Task: estimate the PBE+D3(BJ) result for V_Ta⁰ (site 2 of 2) in ordered Ta0.75Nb0.25Se2 (P-6m2, #187) (cell size N_atoms = 36).
Answer: average outward displacement of the defect's nearest neighbors -0.053 Å and maximum atomic displacement in the host lattice 0.087 Å

Q: What does GGA-PBE give for V_N⁰ in B1 aluminum nitride (cell size N_atoms = 32)?
A: The average outward displacement of the defect's nearest neighbors is -0.001 Å and the maximum atomic displacement in the host lattice is 0.005 Å.

Q: What does GGA-PBE give for a neutral Mo-on-W antisite in WMoN2 (P3m1) (under +1% of biaxial strain in the (0001) plane, 36-atom cell)?
A: The average outward displacement of the defect's nearest neighbors is 0.032 Å and the maximum atomic displacement in the host lattice is 0.036 Å.

Task: estimate the DFT-LDA result for V_N⁰ (next to 1 Si and 2 Ti) in N2OSiTi (P1, #1) (cell size N_atoms = 30).
Answer: average outward displacement of the defect's nearest neighbors -0.128 Å and maximum atomic displacement in the host lattice 0.244 Å

Task: estimate the PBE+D3(BJ) result for a neutral In vacancy in InTe (P63/mmc) (32-atom cell).
Answer: average outward displacement of the defect's nearest neighbors -0.727 Å and maximum atomic displacement in the host lattice 1.343 Å

Q: What does r²SCAN give for a neutral In vacancy (site 5 of 6) in In6As5Sb (Pm) (24-atom cell)?
A: The average outward displacement of the defect's nearest neighbors is -0.192 Å and the maximum atomic displacement in the host lattice is 0.255 Å.

Q: What does GGA-PBEsol give for V_La⁰ in AuLa (Cmcm, #63) (biaxial ε∥ = -0.5% on (001), 24 atoms/cell)?
A: The average outward displacement of the defect's nearest neighbors is 0.108 Å and the maximum atomic displacement in the host lattice is 0.184 Å.

Task: estimate the GGA-PBE result for V_Rb⁰ in Au3O2Rb (P-3m1, #164) (cell size N_atoms = 36).
Answer: average outward displacement of the defect's nearest neighbors 0.043 Å and maximum atomic displacement in the host lattice 0.092 Å